First-principles data

| compound | case | functional | remark | result |
|---|---|---|---|---|
| bond-breaking step CH3OH* → CH3O* + hydrogen adatom on ruthenium (0001) with a preadsorbed CO density of 5.9 nm⁻² | in-plane cell area 1.02 nm² | RPBE//rev-vdW-DF2 | any barrier to entering the layer is left out | E_TS relative to the gas-phase reactant 1.03 eV |
| the reaction Mo(CH2CHCH2)Cp(CO)2* → Mo(cyclo[CCHCHCHCH])(CH2CHCH2)(CO)2* + H* on Mo(321) precovered with 6.6 CO per nm² | 1.67 nm² cell | RPBE//rev-vdW-DF2 | the barrier may be far too high, as the path may not begin at the reactant's lowest pose; the barrier may be too low, as DFT didn't follow the whole path; any barrier to entering the layer is left out | E_TS relative to the gas-phase reactant 0.90 eV |
| reaction Ir(cod)(Cp)* → Ir(cyclo[CCH2CH2CHCHCH2CH2CH])(Cp)* + H* on Ir(111) precovered with 5.6 CO per nm² | 1.61 nm² cell, cod: 1,5-cyclooctadiene | RPBE//rev-vdW-DF2 | any barrier to entering the layer is left out | E_TS relative to the gas-phase reactant 2.50 eV |
| CH3CH(CH3)OH* → CH3C(CH3)OH* + H* on acac-precovered Rh(111) (1.9 acac/nm²) | 1.57 nm² cell, acac: acetylacetonate | RPBE//rev-vdW-DF2 | the barrier may be too high, as the path starts above the reactants' lowest state; any barrier to entering the layer is left out | E_TS relative to the gas-phase reactant 1.66 eV |
| reaction Sc(N(CH3)2)3* → Sc(N(CH3)2)2* + N(CH3)2* on Al/Sc-terminated Al3Sc(111) precovered with 3.4 N(CH3)2 per nm² | in-plane cell area 2.03 nm² | optB88-vdW//rev-vdW-DF2 | the same calculation in rev-vdW-DF2 missed its lab check on clean surfaces' barriers; the layer rearranges into a higher form than its reference, and a lower one may exist | E_TS relative to the gas-phase reactant -0.40 eV; ΔΔE_TS (covered − clean, each vs. gas phase) 1.71 eV |
| the reaction Co(CH2CHCH2)(CO)3* → Co(CH2CHCH)(CO)3* + H* on Co/Si-terminated CoSi(100) precovered with 2.6 CH2CHCH2 per nm² | 1.56 nm² cell | r2SCAN+rVV10//rev-vdW-DF2 | the same calculation in rev-vdW-DF2 missed its lab check on clean surfaces' barriers; any barrier to entering the layer is left out; the slab's lower magnetic state isn't used | E_TS relative to the gas-phase reactant -1.20 eV |
| step AlCl3* → AlCl2* + Cl* on Cp-precovered NiAl(110) (Al/Ni termination, 3.7 Cp nm⁻²) | in-plane cell area 1.64 nm² | optB88-vdW//rev-vdW-DF2 | the same calculation in rev-vdW-DF2 missed its lab check on clean surfaces' barriers; the saddle has no imaginary mode on a rigid slab; any barrier to entering the layer is left out | E_TS relative to the gas-phase reactant 0.00 eV |
| the reaction Mo((CH3)3CN)2(N(CH3)2)2* → Mo(CH3C(CH2)(CH3)N)((CH3)3CN)(N(CH3)2)2* + H* on Mo/Si-terminated tetragonal MoSi2(110) | - | RPBE//rev-vdW-DF2 | - | E_TS relative to the gas-phase reactant 1.64 eV |
| reaction Ni(acac)2* → Ni(CH3C(O)CHC(CH2)O)(acac)* + H* on Ni/Si-terminated NiSi(111) precovered with 2.6 N(CH3)2 per nm² | 1.54 nm² cell, acac: acetylacetonate | r2SCAN+rVV10//rev-vdW-DF2 | the same calculation in rev-vdW-DF2 missed its lab check on clean surfaces' barriers; a lower path, on which other bonds change too, may exist; only an estimate, as no saddle converged | E_TS relative to the gas-phase reactant 0.02 eV |
| the reaction Cu(hfac)(cod)* → Cu(cyclo[CH2CH2CHCHCH2CHCHCH])(hfac)* + H* on Al-terminated θ-CuAl2(001) precovered with 1.6 hfac per nm² | 1.83 nm² cell, cod: 1,5-cyclooctadiene, hfac: hexafluoroacetylacetonate | rev-vdW-DF2 | this method missed its lab check on clean surfaces' barriers; the barrier may be far too high, as the path may not begin at the reactant's lowest pose; the surface itself rearranges; the layer rearranges into a higher form than its reference, and a lower one may exist; the barrier may be too low, as DFT didn't follow the whole path | E_TS relative to the gas-phase reactant -0.58 eV |
| the reaction Ti(N(CH3)2)2Cl2* → Ti(N(CH3)2)2Cl* + Cl* on Si-terminated C54-TiSi2(111) precovered with 8.8 Cl per nm² | 1.36 nm² cell | RPBE//rev-vdW-DF2 | the barrier may be too high, as the path starts above the reactants' lowest state; the saddle has no imaginary mode on a rigid slab; the surface itself rearranges; counts from the reactant's rearranged layer; the top may be too high, as its layer is in a higher form than the reactant's; the search may have missed a lower arrangement of the layer; may include a further rebuilding of the surface | E_TS relative to the gas-phase reactant 3.67 eV |